Ag2CuSn (P-6m2), at 4 GPa by DFT (LDA) => density of states within about 0.2 eV of the Fermi energy 0.299 states/eV per atom